indium oxide (No. 14) was studied in r2SCAN, where its formation enthalpy equals -1.8 eV/atom. Experiment gives In2O3 (Ia-3) a formation enthalpy of -930.9 kJ/mol (298 K).